Calculated properties

BLYP gives a (11-20)-oriented slab of CuO2Br (about 9 Å thick (on the ordered crystal's own axes), with Ni for the outermost Cu) a total magnetic moment per atom of 0.13 Bohr magnetons per atom. r2SCAN predicts that tetragonal HfCoPt2 (100) (I4/mmm, tetragonal) (5.8 Å film) has a total magnetic moment per atom of 0.36 Bohr magnetons per atom. SCAN+rVV10 predicts that orthorhombic GdYSc2O6 (Pmn2_1, orthorhombic) has a total magnetic moment per atom of 0.70 Bohr magnetons per atom. PBEsol gives tetragonal HfCo2Ga5 (100) (I4/mmm, tetragonal) (9.8 Å film) a total magnetic moment per atom of 0.04 Bohr magnetons per atom. HSE06 gives a (10-10)-oriented slab of CoPd (about 9 Å thick ({211} on the underlying cubic axes)) a total magnetic moment per atom of 1.15 Bohr magnetons per atom. LDA gives cubic CrRh3 (111) (Pm-3m, cubic) (8.6 Å film) a total magnetic moment per atom of 0.40 Bohr magnetons per atom. LDA predicts that cubic VMn2Co (110) (Fm-3m, cubic) (8.0 Å film) (remark: doubtful) has a total magnetic moment per atom of 1.27 Bohr magnetons per atom. HSE06 predicts that monoclinic Nb2VO6 (C2/m, monoclinic) has a total magnetic moment per atom of 0.33 Bohr magnetons per atom. PBEsol gives tetragonal CoPtPdNi (100) (I-4m2, tetragonal) (5.6 Å film) a total magnetic moment per atom of 0.92 Bohr magnetons per atom. PBEsol gives β-nickel(II) pyrophosphate (110) (5.0 Å film) (remark: not the ground state) a total magnetic moment per atom of 0.36 Bohr magnetons per atom. PBEsol gives tetragonal NdIrP (110) (I4_1md, tetragonal) (4.3 Å film) a total magnetic moment per atom of 1.09 Bohr magnetons per atom. r2SCAN gives the (110) surface of MnFe4Ni5 (P4/m) (3.9 Å film) a total magnetic moment per atom of 1.99 Bohr magnetons per atom. r2SCAN predicts that a (110)-oriented slab of Co2Pt2NiAl (about 8 Å thick, with Cu for the outermost Al) has a total magnetic moment per atom of 0.78 Bohr magnetons per atom. HSE06 predicts that tetragonal Ba2SrMnSO5 (I4mm, tetragonal) has a total magnetic moment per atom of 0.10 Bohr magnetons per atom. PBEsol gives tetragonal Ti2Ag3 (P4/nmm, tetragonal) a total magnetic moment per atom of 0.10 Bohr magnetons per atom. PBEsol gives a (100)-oriented slab of Pd5Ni7 (about 12 Å thick ({10-12} on the underlying hexagonal axes)) a total magnetic moment per atom of 0.56 Bohr magnetons per atom.